[GGA-PBE] NbTaSb₂ (Imm2, orthorhombic), (0 1 0) face, slab thickness = 7.5 Å: E_vac − E_F = 4.48 eV
[GGA-PBE] Al2SeS (Pmn21), (100) surface, 9.4 Å film: valence band maximum below the vacuum level = 5.18 eV